Compound, Symmetry, Theory, "Calculated minimum direct gap minus fundamental gap from G0W0, excluding exciton binding [eV]"
dolomite-type MgCd(CO3)2, -, G₀W₀@r²SCAN, 0.79
SnHPO4, P21/c, G₀W₀@r²SCAN, 0.00
NaCdCl3, R-3, G₀W₀@r²SCAN, 0.08
NaMg2PCl2, P-3m1, G₀W₀@r²SCAN, 0.22
AlGe2O5(OH), Pnma, G₀W₀@r²SCAN, 0.00
lithium gallium aluminum oxide (Li3Ga2AlO6), "C2/m, no. 12", G₀W₀@r²SCAN, 0.32
ordered In0.5Al0.5Cl2, "Pnma, no. 62", G₀W₀@r²SCAN, 0.07
BeCO3, Ama2, G₀W₀@r²SCAN, 0.15
rubidium oxide (Rb2O2), "Immm, no. 71", G₀W₀@r²SCAN, 0.05
potassium zinc phosphide (KZnP), "P63/mmc, no. 194", G₀W₀@r²SCAN, 0.00
BaMgAsH, Pmn21, G₀W₀@r²SCAN, 0.31
CaSO4, I41/amd, G₀W₀@r²SCAN, 0.00
cesium scandium gallium sulfide (Cs2ScGaS4), "C2, no. 5", G₀W₀@r²SCAN, 0.00
sodium lithium barium hydride (NaLiBa2H6), "Fm-3m, no. 225", G₀W₀@r²SCAN, 0.00
cristobalite-type BPO4, "I-4, no. 82", G₀W₀@r²SCAN, 0.27
SrB2O3F2, "P21, no. 4", G₀W₀@r²SCAN, 0.59
potassium beryllium aluminum fluoride (KBe2AlF8), "C2/m, no. 12", G₀W₀@r²SCAN, 0.09
barium strontium mercury oxide (BaSrHg2O4), "R-3m, no. 166", G₀W₀@r²SCAN, 0.00
YH2Cl, "R-3m, no. 166", G₀W₀@r²SCAN, 0.18
BeVO2(AsO4), "P1, no. 1", G₀W₀@r²SCAN, 0.00
RbAcS2, R-3m, G₀W₀@r²SCAN, 0.15
cesium tin chloride (Cs4SnCl6), "R-3c, no. 167", G₀W₀@r²SCAN, 0.03
scheelite-type NaIO4, "I41/a, no. 88", G₀W₀@r²SCAN, 0.02
Mg3Br4Cl2, "C2/m, no. 12", G₀W₀@r²SCAN, 0.00
ordered Cs0.625Na0.375Br, "Pmmm, no. 47", G₀W₀@r²SCAN, 0.02
CaGe(PO4)2, "C2/c, no. 15", G₀W₀@r²SCAN, 0.23
CsNaH2Se2, "I4/m, no. 87", G₀W₀@r²SCAN, 0.10
cesium hydride (CsH), "Cmcm, no. 63", G₀W₀@r²SCAN, 0.07
cesium calcium chloride (Cs2CaCl4), "I4/mmm, no. 139", G₀W₀@r²SCAN, 0.10
SrZn(CN2)2, "I-42d, no. 122", G₀W₀@r²SCAN, 0.34
KAlSCl2, Ima2, G₀W₀@r²SCAN, 0.00
Li2CaGeO4, I-42m, G₀W₀@r²SCAN, 0.05